1. 4H-silicon carbide, complex formed by a Ga-for-Si substitution and a B-for-Si substitution, 4H polytype, charge -1, spin 1/2, on the hexagonal site of Si and the hexagonal site of Si, about C1 symmetry, nucleus: Si with 4 C at 1.88 to 1.90 Å, 1.89 Å from the atom with the most spin: r²SCAN on HSE06 geometries (remark: the isotropic part lacks core polarization) ²⁹Si isotropic hyperfine coupling constant 18.9 MHz, b(²⁹Si) (A∥ = a + 2b) 0.34 MHz